With hybrid DFT (HSE06), we obtain for VRhGe (F$\bar{4}$3m, cubic) a smallest vertical energy difference, up to 5 eV, between the electron band and the next band near the conduction band edge in HSE06 of 0.38 eV.

Calculations on Hg$_{2}$SnSiP$_{4}$ (I$\bar{4}$, tetragonal) with hybrid DFT (HSE06) yield a smallest vertical energy difference, up to 5 eV, between the electron band and the next band near the conduction band edge in HSE06 of 0.90 eV.

With hybrid DFT (HSE06), we obtain for Ge$_{6}$As$_{2}$P$_{6}$Se$_{3}$ (P31m, trigonal) (carriers: electrons) a smallest vertical energy difference, up to 5 eV, between the electron band and the next band near the conduction band edge in HSE06 of 0.03 eV and a HSE06 limited electron DOS mass of 1.58 m0.

Calculations on ZnSnO$_{2}$ (Cmc2$_{1}$, orthorhombic) with hybrid DFT (HSE06) yield a smallest vertical energy difference, up to 5 eV, between the electron band and the next band near the conduction band edge in HSE06 of 0.03 eV and a HSE06 limited electron DOS mass of 0.82 m0.